Crystal; Case; Theory; Remark; lg(k_fwd/s⁻¹) at 200 °C; lg(k_fwd/s⁻¹) at 300 °C; lg(k_fwd/s⁻¹) at 400 °C
the reaction Mo(CH2CHCH2)4* → Mo(CH2CHCH2)3* + CH2CHCH2* on Mo(110) precovered with 2.9 CH2CHCH2 per nm²; 1.75 nm² cell; harmonic transition-state theory on RPBE//rev-vdW-DF2; "the layer rearranges into a higher form than its reference, and a lower one may exist; the search may have missed a lower arrangement of the layer; no saddle, and the path may rise further; may be too fast, as any rise to the separated fragments isn't counted; the reactant is unbound in this method, so this means little"; 13.0; 13.1; 13.1